formula, symmetry, system, functional, remark, result
N₂* on Co/Si-terminated CoSi₂(110), -, -, detailed balance with unit sticking on rev-vdW-DF2, this method missed its lab check on binding energies, log10 of the thermal desorption rate constant k_des in s⁻¹ at 200 °C 9.0; log10 of the thermal desorption rate constant k_des in s⁻¹ at 300 °C 10.1; log10 of the thermal desorption rate constant k_des in s⁻¹ at 400 °C 10.8
a-TiO₂ slab with 4.1 surface OH per nm², -, "reaction MoCl5 → MoCl4* + Cl* at a full inhibitor layer of acetic acid (bound by AcOH + OH* → C2H3O2* + H2O; 4.1 per nm²), less one molecule per cell,, 1.46 nm² cell", r²SCAN+rVV10, not checked against measurements; one patch of a glass that a learned potential made, "transition-state level, with the zero of energy at the separated reactants -0.36 eV; activation barrier from the adsorbed state 0.87 eV; inhibitor-induced shift in transition-state energy (inhibited minus uninhibited surface, each at its best site) 1.05 eV; energy of the adsorbed products relative to the separated reactants -0.73 eV"
NdInO₃ in its ilmenite form, -, "stress-free, space group R-3", r²SCAN+rVV10, not checked against measurements; the ilmenite-type cell's phonons weren't tested, smallest unit-cell parameter 5.762 Å; middle lattice parameter 5.762 Å; longest lattice parameter 15.112 Å; volume per formula unit 72.43 Å^3; maximum deviation of the atoms from their ideal crystallographic positions 0.13 Å
solid Y(diglyme)(hfac)3, -, "molecular crystal, space group Pna21, 4 formula units per primitive cell, hypothetical packing copied from the Tb analogue", PBE0-D4//rev-vdW-DF2, the same calculation in rev-vdW-DF2 missed its lab check on differences between like compounds, "static-lattice sublimation energy 123.8 kJ/mol; molar enthalpy of sublimation at T = 298 K, taken as the electronic sublimation energy minus 2RT 118.8 kJ/mol; van der Waals (D4) contribution to the static-lattice sublimation energy 124.4 kJ/mol"
interstitial F in amorphous In-Zn oxide (In:Zn = 2:1), -, "at a site where it rests at charge -1 as a fluoride ion, with F bonded to Zn at 2.04 Å, In at 2.25 Å, Zn at 2.26 Å, Fermi level at the conduction band minimum, against ½F2", HSE06, a learned potential made the glass; not checked against measurements; one site in one model, formation energy in charge state -1 -2.71 eV
alpha-Al₂O₃, "R3̄c, rhombohedral", "Mg at an interstitial site (Mgᵢ), with the pure elements as reservoirs", HSE06, a lower state may be missing; not checked against measurements, E_form (EF at midgap) 2.42 eV; lowest-formation-energy charge state at midgap 2 e; energy of formation for net charge +2 with the electron chemical potential at the VBM -5.69 eV; energy of formation for net charge +1 with the electron chemical potential at the VBM 2.01 eV; energy of formation for net charge 0 with the electron chemical potential at the VBM 9.81 eV
the gas-phase dissociative electron attachment e⁻ + GaMe3(NHMe2) → GaMe3⁻ + HNMe2, -, -, PBE0-D3(BJ)//ωB97X-D3(BJ), not checked against measurements, thermodynamic threshold (T = 0 K) 0.96 eV
CHCC adsorbed on Cu(111), -, -, rev-vdW-DF2, -, q_ads (Bader) -0.93 e; change in work function due to adsorption of one adsorbate per 0.9 nm² -0.10 eV; highest harmonic vibrational frequency of the adsorbate 3060 cm⁻¹
gas-phase dissociative ionization e⁻ + RhCp(CO)(SMe2) → Rh(CO)(SMe2)⁺ + Cp + 2 e⁻, -, -, PBE0-D3(BJ)//ωB97X-D3(BJ), not checked against measurements; a ground state's spin is unsure, thermodynamic threshold (T = 0 K) 10.01 eV
an adlayer of NH2 on Si/Ti-terminated C54-TiSi2(131) (axes a < b < c), -, 1.11 nm² cell, rev-vdW-DF2, not checked against measurements; the surface itself rearranges, "ΔEf per adsorbate at 11.8 nm^-2 vs. NH₃(g) and H₂(g), mean -0.49 eV"
surface reaction RhCl₂_ads → RhCl_ads + Cl_ads on Rh(211) with 3.7 × 10¹⁴ cm⁻² of preadsorbed Cl, -, 1.07 nm² cell, optB88-vdW//rev-vdW-DF2, the same calculation in rev-vdW-DF2 missed its lab check on clean surfaces' barriers, Ea from the adsorbed reactant 0.34 eV; ETS − E(separately adsorbed products) 0.32 eV; difference in gas-referenced transition-state energy between the covered and clean surfaces (covered − clean) 0.69 eV
the aqueous equilibrium [NbF5(H2O)2] + F⁻ ⇌ [NbF6(H2O)]⁻ + H2O, -, -, ωB97M-V/SMD//B3LYP-D4 with 12 explicit outer waters, this method missed its lab check; the method's mean absolute error on like measurements is 1.8 log units, base-10 logarithm of the binding constant K at 25 °C 5.2; ΔrG⦵(25 °C) -29.6 kJ/mol
"O₃ on clean NiSi(010) (Pnma setting, b the shortest axis)", -, "coverage 0.89 per nm², intact", r²SCAN+rVV10, "the thin slab distorts; the surface is metastable, as it has a lower form; at best metastable, as a reacted form is lower in r2SCAN+rVV10", shortest O-Si bond length between adsorbate and surface 1.70 Å; largest-magnitude change in O-O bond length on adsorption (signed) 0.210 Å
Cu(111)/bcc Ta(110) CSL heterointerface containing In, -, "substituting on the most open Cu site, one solute atom per 0.78 nm², matched at 14:10 surface cells, rotated by 10.2°, Ta strained by 3.1% and -2.7%", r²SCAN, "not checked against measurements; an idealized interface, with no sites tried inside the Ta", "ΔE_seg (bulk Cu substitutional reference, negative = exothermic segregation) -0.30 eV"
O-vacancy defect near the interface of an amorphous ZrO₂ film on amorphous Al₂O₃, -, "0.1 Å into the amorphous Al2O3 from interface 1, total charge 0, reaction: the O vacancy + H2 → 2 H on its cations", HISS, one path at one site in one model; the H2 is bound to the site; not checked against measurements, EFS relative to neutral site + H₂(g) -0.83 eV
gaseous TiOI, -, name: iodooxotitanium, PBE0-D3(BJ)//ωB97X-D3(BJ), not checked against measurements, VIE 8.46 eV; adiabatic ionization potential 7.95 eV; adiabatic electron affinity Eea 1.64 eV
diamond cubic Si, Fd-3m, "Cu on Si's site, net spin 1 μB at charge 0 and 0 μB at charge -1", HSE06, the spin is unsure; a lower electronic state was found; such values missed their lab check, "ΔE_rel at q = 0, initial geometry q = -1 0.13 eV; SHR in charge state 0, from the geometry of charge state -1 9.6; accepting-mode phonon energy ħΩ for charge state 0, along the 0/-1 configuration coordinate 14 meV; ΔE_rel at q = -1, initial geometry q = 0 0.24 eV; SHR in charge state -1, from the geometry of charge state 0 14; accepting-mode phonon energy ħΩ for charge state -1, along the 0/-1 configuration coordinate 18 meV"
Mg-doped tetragonal (P42/nmc) Hf₀.₅Zr₀.₅O₂ with Mg on 3.12% of cation sites and compensating vacancies on 1.56% of O sites, -, "clamped to the polar phase's (001) plane at -1% biaxial strain, in its own lowest orientation, one quasi-random Zr16Hf15MgO63 cell", r²SCAN, the same calculation in r2SCAN+rVV10 missed its lab check, one third of the trace of the static dielectric tensor at fixed strain 61.9; ε⊥ at constant strain (4-fold axis in-plane) 93.3; smallest principal value of εr^S (static) 18.6; intermediate principal value of the clamped static dielectric tensor 65.9; highest principal static relative permittivity at constant strain 101.2
a-In₂O₃, -, "O atom (bonded to 4 In; 2.45 Å from the defect) at interstitial H (charge -1; as H on metal; nearest metals In at 1.9 Å, In at 2.0 Å, In at 2.8 Å, In at 2.8 Å and In at 3.3 Å)", LAK on r²SCAN geometries, such values missed their lab check; a learned potential made the glass; usually not the lowest form at this charge, nuclear quadrupole coupling constant C_Q of ¹⁷O -2.72 MHz
K single atom on defective free-standing 1H-MoS₂ monolayer with one missing Mo atom, -, -, HSE06+rVV10 on r²SCAN+rVV10 geometries, not checked against measurements, "permeation barrier across the sheet, referenced to the landing site 2.41 eV"
Cu₇Cd₄As, "Pnnm, orthorhombic", "r2SCAN structure, axes c < a < b", PBEsol + Boltzmann transport with a constant relaxation time, the same calculation in r2SCAN missed its lab check on Hall coefficients for a constant mean free path; a component's sign depends on the scattering that is assumed, "ordinary Hall effect (OHE) coefficient in a weak a-axis magnetic field at 295 K (negative for electrons) 0.044 ×10⁻¹⁰ m³/C; ordinary low-field Hall coefficient RH for B ∥ b at 295 K (negative for electrons) 0.756 ×10⁻¹⁰ m³/C; ordinary Hall resistivity per unit field ρH/B at 295 K for weak B along c (negative for electron-like conduction) 0.509 ×10⁻¹⁰ m³/C; ordinary Hall effect (OHE) coefficient averaged over orientations at 295 K (weak field, negative for electrons) 0.436 ×10⁻¹⁰ m³/C"
a-Si₃N₄ with 4.3 NH₂/nm² and 4.3 NH/nm², -, "HfCl4 adsorbed on a full inhibitor layer of CF3COOH (bound by CF3COOH + NH2* → C2O2F3* + NH3; 3.4 per nm²), 1.16 nm² cell, gas at 10 Pa", transition-state theory on ωB97M-V//r²SCAN+rVV10, not checked against measurements; one patch of a glass that a learned potential made; the slab has a lower form; with estimated vibrations, "lg θeq for molecular adsorption at 250 °C, with no reactions considered -2.8"
the gas-phase dissociative ionization e⁻ + WCl3Br → WCl2Br + Cl⁺ + 2 e⁻, -, -, B2GP-PLYP-D3(BJ)//ωB97X-D3(BJ), not checked against measurements, thermodynamic threshold (T = 0 K) 16.83 eV
an isolated pair of neutral Be and Sb atoms, -, "lowest electronic state found, head-on collision, by centre-of-mass energy", scalar-relativistic r²SCAN, not checked against measurements, turning-point distance for a collision energy of 1 eV 1.748 Å; turning-point distance for a collision energy of 3 eV 1.622 Å; turning-point distance for a collision energy of 10 eV 1.387 Å; turning-point distance for a collision energy of 30 eV 1.099 Å; turning-point distance for a collision energy of 100 eV 0.809 Å; turning-point distance for a collision energy of 300 eV 0.587 Å
gas-phase CrO₂Cl fragmenting into CrO₂ and atomic chlorine, -, -, r²SCAN-D4//ωB97X-D3(BJ), not checked against measurements; the double hybrid and the other functionals disagree, bond dissociation energy at 0 K 4.08 eV
"OH-covered monoclinic HfO₂(1̄11) (2.3 terminal OH nm⁻², 2.3 bridging OH nm⁻²)", -, "band of the Hf-O stretch of O bonded to Hf and Si (mixed with the skeletal bend at Si bonded to three C and O; one mode per cell) at the reacting site after the step O-H* + SiMe3Cl → O-SiMe3* + HCl, 1.3 nm² cell", PBEsol, the product may have lower forms, avg. bond length (stretching bonds) 2.013 Å
"B at the [12̄10](101̄2) STGB in hcp Ru (tilt axis [12̄10], boundary plane (101̄2))", -, one solute atom per 0.69 nm², RPBE, the same calculation in r2SCAN missed its lab check, "minimum segregation energy over all sites, relative to an interstitial site in bulk Ru (negative if bound) -0.86 eV"
the reaction Ti(cyclo[CCHCHCHCHCH])(C6H6)* → Ti(C6H6)* + cyclo[CCHCHCHCHCH]* on Al-terminated γ-TiAl(110), -, -, harmonic transition-state theory on r²SCAN+rVV10//rev-vdW-DF2, the same calculation in rev-vdW-DF2 missed its lab check on barriers; the energy of spin polarization is rev-vdW-DF2's; the program warned about an electronic state; the slab's lower magnetic state isn't used, base-10 logarithm of the per-site reverse rate constant in s⁻¹ at 300 °C and unit coverages 9.1
AlSb, F-43m, Si on Sb's site, r²SCAN+rVV10, -, Bader charge of the Si atom in charge state -1 -2.29 e
gas-phase reaction GeMe3(CF3) → GeMe3 + CF3, -, -, r²SCAN-D4//PBE0-D3(BJ), -, bond dissociation energy at 298 K (as an enthalpy) 318.6 kJ/mol
polar orthorhombic Hf₀.₅Zr₀.₅O₂(111) thin film (space group Pca2_1) with rhodium (111) top and bottom electrodes shorted together, -, "6 cation planes thick, ordered alloy, fcc Rh strained to fit the film, abrupt single-domain model, polarization counted from cubic fluorite, polarized from bottom to top, with one O vacancy in the outermost layer at the bottom interface, one per 45 Å², neutral cell, planes counted from the interface that the polarization points away from", r²SCAN+rVV10, not checked against measurements, defect-induced band-edge shift in cation plane 1 (referenced to EF) -0.08 eV; defect-induced band-edge shift in cation plane 2 (referenced to EF) -0.19 eV; defect-induced band-edge shift in cation plane 3 (referenced to EF) -0.14 eV; defect-induced band-edge shift in cation plane 4 (referenced to EF) -0.09 eV; defect-induced band-edge shift in cation plane 5 (referenced to EF) -0.05 eV; defect-induced band-edge shift in cation plane 6 (referenced to EF) -0.02 eV
clean molybdenum (110) surface, -, "Mo(CO)6 adsorbed on a full inhibitor layer of trimethoxy(phenyl)silane (bound by SiPh(OMe)3 → SiC9H13O3* + ½ H2; 1.3 per nm²), 1.54 nm² cell", r²SCAN+rVV10, not checked against measurements, "adsorption energy for molecular (undissociated) adsorption, negative if favourable -0.73 eV"